DFT results

Calculations on cubic PdCu<sub>4</sub>Sb (F-43m, no. 216) with SCAN yield an atomic volume of 13.6 Å^3/atom.